Calculated properties

L12 Ni3Ti was studied in LDA, where its density of states within about 0.4 eV of the Fermi level equals 0.905 states/eV per atom.
Sn3Se4Te2 in C2/m was studied in optPBE-vdW, where its density of states within about 0.4 eV of the Fermi level equals 0.370 states/eV per atom.
Within TPSS, NbCaO3 in R-3c is found to have a density of states within about 0.4 eV of the Fermi level of 0.338 states/eV per atom.
Within LAK, Ti2HfC3 in P3m1 is found to have a density of states within about 0.4 eV of the Fermi level of 0.108 states/eV per atom.
Within r²SCAN, WZrO4 in Pc is found to have a density of states within about 0.4 eV of the Fermi level of 0.346 states/eV per atom.
Ru2W2V3Ta5 in I4mm was studied in PBEsol, where its density of states within about 0.4 eV of the Fermi level equals 0.662 states/eV per atom, its shear modulus (Hill average) equals 95.68 GPa, its Young's modulus (Hill average) equals 254.1 GPa, its highest zone-centre vibration of the computed cell equals 282.3 cm⁻¹, its energy of mixing from Ta4WRu and V4WRu in the P4/mmm structure equals 44.31 meV/atom and its Poisson's ratio (Hill average) equals 0.328.
Sn3Ni2Cu4Sb3 in R32 ((11-20)-plane biaxial strain: +1%) was studied in HISS, where its density of states within about 0.4 eV of the Fermi level equals 0.312 states/eV per atom, its energy relative to the unstrained cell equals 1.403 meV/atom and its mean in-plane stress, positive in tension equals 1.216 GPa.
Ga5InP3Sb3 in P3m1 (fixed InGa5P3As3 cell) was studied in PBEsol, where its density of states within about 0.4 eV of the Fermi level equals 0.152 states/eV per atom.
Mg4Sr in Fmmm was studied in HSE06, where its density of states within about 0.4 eV of the Fermi level equals 0.547 states/eV per atom and its highest zone-centre vibration of the computed cell equals 268.7 cm⁻¹.
SrCu3S4 in Cmmm was studied in r2SCAN+D3(BJ)-ATM, where its density of states within about 0.4 eV of the Fermi level equals 0.307 states/eV per atom.
Ga3CuIn2O6 in C2/m ((001)-plane biaxial strain: +1.5%) was studied in PBEsol, where its density of states within about 0.4 eV of the Fermi level equals 0.212 states/eV per atom, its energy relative to the unstrained cell equals 4.727 meV/atom and its mean in-plane stress, positive in tension equals 4.070 GPa.
Sn3Bi2As6 in R3m was studied in LDA, where its density of states within about 0.4 eV of the Fermi level equals 0.273 states/eV per atom.
Within r²SCAN, Al4ScY3Ge4 in Cm is found to have a density of states within about 0.4 eV of the Fermi level of 0.288 states/eV per atom, a highest zone-centre vibration of the computed cell of 322.1 cm⁻¹ and an energy of mixing from ScAlGe and YAlGe in the Cmcm structure of 10.57 meV/atom.
Within LDA, RhPdBi4 in P2/m is found to have a density of states within about 0.4 eV of the Fermi level of 0.328 states/eV per atom.
GaAlZn4Y6 in C2/m was studied in r²SCAN, where its density of states within about 0.4 eV of the Fermi level equals 0.673 states/eV per atom.
Within r²SCAN, Ti3Fe2In in P4/mmm is found to have a density of states within about 0.4 eV of the Fermi level of 0.591 states/eV per atom and a highest zone-centre vibration of the computed cell of 346.3 cm⁻¹.
Within LDA, CoMnCr4Se8 in F-43m (remark: not the ground state; doubtful: the run may have ended in a false, metastable or unconverged electronic or spin state) is found to have a density of states within about 0.4 eV of the Fermi level of 2.242 states/eV per atom and a largest spin moment on one atom of 0.000 μB.
GaLa2Ge3 in C2 was studied in r²SCAN, where its density of states within about 0.4 eV of the Fermi level equals 0.403 states/eV per atom and its highest zone-centre vibration of the computed cell equals 251.0 cm⁻¹.
ZrRu in R-3m was studied in MS2, where its density of states within about 0.4 eV of the Fermi level equals 0.310 states/eV per atom.
CrCo4 in I4/m was studied in r2SCAN+rVV10 (remark: doubtful), where its density of states within about 0.4 eV of the Fermi level equals 1.037 states/eV per atom, its spin polarisation near the Fermi level equals -58.85 % and its largest spin moment on one atom equals 2.731 μB.
ZrHf3Sc in Cm was studied in rev-vdW-DF2, where its density of states within about 0.4 eV of the Fermi level equals 1.384 states/eV per atom and its energy of mixing from ScZr4 and ScHf4 in the I4/m structure equals -14.24 meV/atom.
Ca6La3SrBaK in I4mm was studied in optB86b-vdW, where its density of states within about 0.4 eV of the Fermi level equals 1.525 states/eV per atom.
Within vdW-DF2, CuPtTe4 in P2/m is found to have a density of states within about 0.4 eV of the Fermi level of 0.565 states/eV per atom.
In4Ti3ZrSc4 in C2/m was studied in r²SCAN, where its density of states within about 0.4 eV of the Fermi level equals 0.551 states/eV per atom, its spin polarisation near the Fermi level equals 34.04 %, its highest zone-centre vibration of the computed cell equals 240.3 cm⁻¹ and its largest spin moment on one atom equals 1.670 μB.
ZnLa2Ca2 in Cmcm was studied in optB88-vdW, where its density of states within about 0.4 eV of the Fermi level equals 1.276 states/eV per atom and its highest zone-centre vibration of the computed cell equals 164.0 cm⁻¹.
Zr5HfMg3 in Cm was studied in LDA, where its density of states within about 0.4 eV of the Fermi level equals 0.887 states/eV per atom.
Within optPBE-vdW, BiInMg2 in P4/mmm is found to have a density of states within about 0.4 eV of the Fermi level of 0.386 states/eV per atom.
Within LDA, Co4La2Sb3As in Amm2 is found to have a density of states within about 0.4 eV of the Fermi level of 0.851 states/eV per atom, a spin polarisation near the Fermi level of -33.38 % and a largest spin moment on one atom of 0.748 μB.
HgCu2GeSe3Te in Cm was studied in PBEsol, where its density of states within about 0.4 eV of the Fermi level equals 0.143 states/eV per atom and its highest zone-centre vibration of the computed cell equals 250.9 cm⁻¹.
Within LDA, ZrTe in P4/nmm is found to have a density of states within about 0.4 eV of the Fermi level of 0.664 states/eV per atom.
Within SCAN, In2Ir2B in C2/m is found to have a density of states within about 0.4 eV of the Fermi level of 0.302 states/eV per atom.
Within HSE06+D3(BJ), TiMo3S4Te4 in P3m1 is found to have a density of states within about 0.4 eV of the Fermi level of 0.186 states/eV per atom, a shear modulus (Hill average) of 37.77 GPa, a Young's modulus (Hill average) of 94.21 GPa, an elastic constant C11 of 164.4 GPa, an elastic constant C12 of 58.37 GPa and an elastic constant C13 of 19.42 GPa.